Calculated properties

[r2SCAN meta-GGA] Bi7Cu11Sb5S23 (Pm): shear modulus = 21 GPa, tensile modulus = 56 GPa
[r2SCANh] Bi2CdGeO6 (Pc): total magnetic moment per atom = 0.0 μB/atom
[RPBE] LaNiGe2(131) slab (Cmcm): C adsorption energy (RPBE) = 3.01 eV
[r2SCAN meta-GGA] RbCuZnTe2 (I-4m2): mass per unit volume = 5.48 g/cm3, E_hull (compound itself excluded from the hull) = 25 meV atom⁻¹, E_coh per atom = 2.78 eV atom⁻¹